First-principles data

According to LAK ΔSCF on r²SCAN geometries, an In atom (neighbours O at 2.14, 2.16, 2.20, 2.25 and 2.45 Å; H at 1.80 Å; nearest metal Ga at 3.10 Å; 1.8 Å from the defect) at an O vacancy holding one H (charge -1; as H on metal; the missing O was bonded to 2 In and 1 Zn; nearest metals In at 2.0 Å, In at 2.1 Å, Zn at 2.7 Å, Zn at 3.5 Å and In at 3.6 Å) in InGaZnO4 in a low-density amorphous state at 5.53 g/cm³ (remark: not checked against measurements; a learned potential made the glass; it may ionize in a larger cell; metals trap two of the electrons, and in HSE06 such forms are almost never as stable as charge +1; without the cell's charged background, about 0.2 eV higher per unit of positive charge) has an In 3d chemical shift in binding energy, referenced to the average of all In sites in the defect-free film of 0.12 eV.